Calculations on the gas-phase dissociation Pd(OAc)⁺ → Pd⁺ + OAc with ωB97M-V//ωB97X-D3(BJ) (remark: not checked against measurements) yield an energy change on dissociation at 0 K of 2.47 eV.